gas-phase dissociative electron attachment e⁻ + InMeCl2 → InCl2 + CH3⁻; PBE0-D3(BJ)//ωB97X-D3(BJ) (remark: not checked against measurements); thermochemical threshold energy at 0 K: 2.64 eV
gas-phase dissociative ionization e⁻ + NHMe → CH3⁺ + NH + 2 e⁻, parent molecule: methylaminyl radical; PBE0-D3(BJ)//ωB97X-D3(BJ) (remark: not checked against measurements); thermochemical threshold energy at 0 K: 13.35 eV
gas-phase dissociative electron attachment e⁻ + 4-ClC6H4NH2 → C6H5ClN⁻ (SMILES [NH]c1ccc(Cl)cc1) + H, parent molecule: 4-chloroaniline; B2GP-PLYP-D3(BJ)//ωB97X-D3(BJ) (remark: not checked against measurements); thermochemical threshold energy at 0 K: 1.99 eV
the gas-phase dissociative ionization e⁻ + MoSF → MoS + F⁺ + 2 e⁻; B2GP-PLYP-D3(BJ)//ωB97X-D3(BJ) (remark: not checked against measurements); thermochemical threshold energy at 0 K: 23.10 eV